| Crystal | Space group | System | Functional | Remark | Result |
|---|---|---|---|---|---|
| Ar at the Σ9 (221)[1-10] symmetric tilt grain boundary in bcc Mo | - | one solute atom per 0.89 nm² | DFT (r2SCAN) | not checked against measurements | free-surface segregation energy from a substitutional site in bulk Mo (negative if bound) (solute left where the cleavage finds it) -7.27 eV |
| diamond cubic Si | - | pair made of a substitutional Ga dopant and a substitutional Pt dopant (Ga(Si)–Pt(Si)), charge 0, spin 1/2, about Cs symmetry, nucleus: Si with 3 Si at 2.34 to 2.36 Å and 1 Ga at 2.39 Å, 4.01 Å from the atom with the most spin | hybrid DFT (HSE06) | the isotropic part lacks core polarization | isotropic ²⁹Si hyperfine coupling a -28.7 MHz; axial ²⁹Si hyperfine coupling b (A∥ = a + 2b) -5.68 MHz |
| rhombohedral Bi2Te3 | R-3m | Rh on Bi's site | r2SCAN+rVV10 | - | distance from the Rh atom to its nearest neighbour, Te (charge 0) 2.69 Å; displacement of the Rh atom from the lattice site (charge 0) 0.32 Å |
| amorphous phase of In-Ga-Zn-O with 1:2:1 cation stoichiometry | - | O atom (of a hydroxyl; neighbours In at 2.17 Å (which has 5 O), In at 2.26 Å (6 O), Zn at 2.26 Å (5 O); H at 0.971 Å; 0.97 Å from the defect) at interstitial H (charge +1; as a hydroxyl; nearest metals In at 2.6 Å, Zn at 2.7 Å, In at 2.8 Å, Zn at 2.9 Å and In at 3.0 Å), 1 eV line broadening, absolute energy scale set by the measured peak of ZnO | r2SCAN with a full core hole | such values missed their lab check; a learned potential made the glass | onset of the O K-edge absorption (where the cross-section reaches 0.25 Mb) 533.24 eV; centroid of the O K-edge absorption (over 528 to 548 eV) 539.03 eV; peak energy of the O K-edge absorption (1st of 3 peaks) 535.1 eV; peak energy of the O K-edge absorption (2nd of 3 peaks) 541.5 eV; peak energy of the O K-edge absorption (3rd of 3 peaks) 547.0 eV |
| hydrogen-occupied oxygen vacancy (one H) in a-Ga-Sn-Zn-O, metal atomic ratio Ga:Sn:Zn = 1:2:4 | - | H attached to both Zn (1.64 Å) and Ga (1.70 Å), 2.62 Å from the closest O, charge state q = +1 | DFT (r2SCAN) | a learned potential made the glass; this method's wavenumbers just missed their lab check | highest harmonic wavenumber of H 1740 cm-1; Bader charge of H -0.46 e |
| alpha-quartz SiO2 | P3221 | pair made of a Ga substitutional on Si and an interstitial K atom (Ga(Si)–K(i)), charge-state-specific ground-state geometry | hybrid DFT (HSE06) | depends on the cell's size; not checked against measurements | relaxation volume (charge 0) 46.6 Å³; slope of the formation energy with tensile biaxial strain in the (001) plane (charge 0) -198 meV/%; slope of the formation energy with tensile strain under uniaxial stress along [100] (charge 0, minimum over orientations) -130 meV/%; slope of the formation energy with tensile strain under uniaxial stress along [100] (charge 0, maximum over orientations) -63 meV/% |
| bare monoclinic HfO2(-111) | - | F atom (in F5W; bonded to W, and to Hf of the surface; F-W 1.98 Å, F-surface Hf 2.17 Å) of the adsorbed product of the step WF6 → WF5* + F*, coverage 0.76 per nm² | r2SCAN ΔSCF on r2SCAN+rVV10 geometries | not checked against measurements; the product may have lower forms | core-level F 1s binding-energy shift (relative to F bonded to W in gaseous WF6) -2.31 eV; initial-state part of the F 1s shift (relative to F bonded to W in gaseous WF6) -1.00 eV; final-state (screening) part of the F 1s shift (relative to F bonded to W in gaseous WF6) -1.31 eV |
| the reaction Hf(CH3)2Cp2* → Hf(cyclo[CCHCHCHCH])(CH3)2(Cp)* + H* on Hf/N-terminated HfN(100) | - | - | optB88-vdW//rev-vdW-DF2 | the same calculation in rev-vdW-DF2 missed its lab check; an adsorbed state has a lower form, perhaps behind a barrier; the saddle has no imaginary mode on a rigid slab | activation barrier from the adsorbed reactant 0.63 eV |
| S-doped wurtzite ZnO (8.33% anion substitution) | - | unstressed, Zn48O44S4 simulation cell, polarization switching of 48 f.u. along the lowest unconstrained path identified | DFT (r2SCAN) | not checked against measurements | switching barrier 61.6 meV per formula unit |
| aqueous-phase scission of the silicon–germanium bond in Si(GeH3)(OH)2-GeH3 (a molecular model for SiGe) by HF | - | 2 added explicit waters, c(etchant) = 1 mol/L, along the associative path | B3LYP-D4/C-PCM | this method missed its lab check; ωB97M-V's barriers for Ge and SiGe are far above those from measured etch rates | Gibbs energy rise at 25 °C (between the two points that set ωB97M-V's barrier) 80.7 kJ/mol |
| ZrSSe stacked AbC AcB on a PtSe2 layer, its S side down and Se side up (S-Zr-Se) | - | sites labeled bottom to top, uppercase for anions and lowercase for cations, strained to the same lattice parameter | r2SCAN+rVV10 | not checked against measurements | interlayer spacing between the facing atomic planes 3.117 Å; electrostatic potential step (vacuum above minus below) 51.9 mV; interlayer shear mode of rigid layers 12.3 cm-1; interlayer breathing mode of rigid layers 27.7 cm-1; electron transfer from the lower layer to the upper -2.63 ×10¹² cm⁻² |
| bare tetragonal SrTiO3(001), TiO2-ended | - | ordered monolayer of the thiol C8H18S (R-SH → RS* + H*, R = octyl, H* on a surface anion), 3.3 molecules per square nanometre, with 1 in the computational cell | BEEF-vdW on rev-vdW-DF2 geometries | not checked against measurements | reaction energy per molecule (from the uncoated surface and the gas, negative if favourable) -1.37 eV |
| reaction CoO(EtCp)* → Co(EtCp)* + O* on Co(0001) | - | - | harmonic transition-state theory on RPBE//rev-vdW-DF2 | - | log10 of the forward rate constant in s⁻¹ (200 °C) 7.9; log10 of the forward rate constant in s⁻¹ (300 °C) 8.8; log10 of the forward rate constant in s⁻¹ (400 °C) 9.5; log10 of the backward rate constant in s⁻¹ (300 °C, per site at unit coverages) 8.5 |
| sinoite (Si2N2O) | - | pair made of a B substitutional on Si and N on the O site (B(Si)–N(O)), charge 0, spin 1, about C1 symmetry, nucleus: O with 2 Si at 1.62 to 1.63 Å, 4.86 Å from the atom with the most spin | PBEsol on HSE06 geometries | - | isotropic ¹⁷O hyperfine coupling a -2.91 MHz; axial ¹⁷O hyperfine coupling b (A∥ = a + 2b) -0.63 MHz; quadrupole coupling eQVzz/h of ¹⁷O -5.09 MHz; net spin on the atom (in its Voronoi cell) 0.008 electrons |
| otherwise adsorbate-free InSb(110) surface | - | reaction CH3* + H* → CH4(g) (recombinative desorption) at two top atoms that face each other across a trough (In-CH3 and Sb-H), 1.80 nm² simulation cell | r2SCAN+rVV10 | - | zero-point correction to the activation barrier -0.04 eV; zero-point correction to the reaction energy (to the separated products) 0.08 eV |
| bare (111)-oriented Pt | - | band of the Pt-O stretch of O bonded to Mo and Pt (mixed with the skeletal bend at Mo bonded to Cl, two O and three Pt; one mode per cell) at the reacting site after the step MoO2Cl2 → MoO2Cl* + Cl*, slab model with a cell area of 1.1 nm² | rev-vdW-DF2 | not checked against measurements; the product may have lower forms | infrared intensity (per cell, field normal to the surface) 6.7 km/mol |